{"formula": "LaCuOS", "sg": "P4/nmm, No. 129", "xc": "r²SCAN", "computed Eg (direct) [eV]": 1.93, "measured": "band gap 3.1 eV (298 K)"}
{"formula": "Sc2Te", "sg": "Pnma, No. 62", "case": "(100)-oriented surface", "xc": "r²SCAN", "workfunction [eV]": 3.74}
{"formula": "AgZnInSe3", "sg": "Cm, No. 8", "xc": "the study of doping limits (r²SCAN+rVV10, against HSE06's band edges)", "n-type doping limit below the conduction band minimum [eV]": 0.04, "p-type dopability limit above the valence band edge [eV]": 0.09}
{"formula": "Cu2MgGeSe4", "sg": "Pmn2_1, No. 31", "xc": "r²SCAN", "computed Eg (direct) [eV]": 0.55}
{"formula": "BiSnO2Br", "sg": "I4mm, No. 107", "xc": "r²SCAN+rVV10", "density [g/cm³]": 7.36, "energy relative to the most stable decomposition products [meV atom⁻¹]": 49, "cohesive energy Ec [eV per atom]": 3.98}
{"formula": "Na2ZnSe2", "sg": "Ibam, No. 72", "xc": "r²SCAN+rVV10", "G [GPa]": 13, "modulus of elasticity in tension [GPa]": 35}
{"formula": "MgSiO3 post-perovskite", "sg": "Cmcm", "case": "(112) surface", "xc": "r²SCAN", "ionization potential [eV]": 6.49}
{"formula": "Rh7Ga", "sg": "Fm-3m, No. 225", "xc": "r²SCAN", "G [GPa]": 133, "modulus of elasticity in tension [GPa]": 342}
{"formula": "TiAsTe", "sg": "Immm, No. 71", "xc": "r²SCAN+rVV10", "ΔHf [eV per atom]": -0.79}
{"formula": "ordered Hg0.5Zn0.5SnAs2", "sg": "I-4, No. 82", "xc": "HSE", "computed Eg (direct) [eV]": 0.09, "computed E_gap with SO coupling [eV]": 0.00}
{"formula": "Sr2CaO3", "sg": "P-3m1, No. 164", "case": "no spin", "xc": "r²SCAN", "ΔHf [eV per atom]": -3.03}
{"formula": "Ta2Ni3Se8", "sg": "Pbam, No. 55", "xc": "r²SCAN+rVV10", "ΔHf [eV per atom]": -0.69}